| Formula | Symmetry | Case | Functional | Formation enthalpy [eV] |
|---|---|---|---|---|
| Sc5As4Se | Immm | neutral Sc vacancy (site 1 of 3), 30-atom cell, from the pure elements | MACE-MPA-0 (machine-learned potential) | 3.35 |